Calculated properties

r2SCAN+D3(BJ) predicts that the Se_S defect (site 1 of 6) in NbWMoS6 (niobium tungsten molybdenum sulfide) (P3m1) (1/24 substitution) has a cell length a of 3.228 angstrom, a unit-cell edge length c of 18.31 angstrom, an average distance from the impurity site to the 3 nearest atoms of 2.571 angstrom and an atomic volume change ΔΩ/Ω0 of 0.644 %.

hybrid DFT (HSE06) gives wurtzite-derived BeSiN2 a cell length a of 4.961 angstrom, a cell parameter along the b axis of 5.728 angstrom, a unit-cell edge length c of 4.660 angstrom, a crystal density of 3.266 g/cm^3, a ⟨dNN⟩ of 1.739 angstrom and a shortest interatomic distance d_min of 1.731 angstrom. When BeSiN2 (Pna21) is measured, a = 2.869, c = 4.668 Å (mean value; basic cell, superstructure ignored, on the paper's own axes) and the density is 3.24 g/cm³ (298 K, X-ray).

DFT (r2SCAN) gives the Pb_In defect in SrPtIn intermetallic (P31m) (1/9 substitution) a cell length a of 7.702 angstrom, a unit-cell edge length c of 4.305 angstrom, an average distance from the impurity site to the 12 nearest atoms of 3.277 angstrom and an atomic volume change ΔΩ/Ω0 of 0.524 %.

DFT (r2SCAN) predicts that the Zn_Al defect in Mg4AlSn intermetallic (P4/mmm) (1/4 substitution) has a cell length a of 4.681 angstrom, a unit-cell edge length c of 6.754 angstrom, an average distance from the impurity site to the 8 nearest atoms of 2.821 angstrom and an atomic volume change ΔΩ/Ω0 of -1.039 %.